Computed values

Ni₃GeSi₅ in P3m1; r²SCAN; heat of formation: -0.29 eV per atom
NaPrSnSe3 in C2; r²SCAN+rVV10; heat of formation: -1.43 eV per atom
WO₃ in P2/c; r²SCAN; heat of formation: -2.31 eV per atom; vs observed: WO3 (monoclinic, P21/c): formation enthalpy -842.7 kJ/mol (298 K)
epsilon1-Cu3Ge in Pmmn; r²SCAN; heat of formation: 0.01 eV per atom
zavaritskite (BiOF) in P4/nmm; r²SCAN; heat of formation: -1.95 eV per atom
Al₃FeN₄ in P4̄3m; r²SCAN; heat of formation: -1.17 eV per atom
Sc₄As₃Te in Cmmm; r²SCAN; heat of formation: -1.54 eV per atom
Sc6Fe16Ga7Si in Fm-3m; r²SCAN; heat of formation: -0.21 eV per atom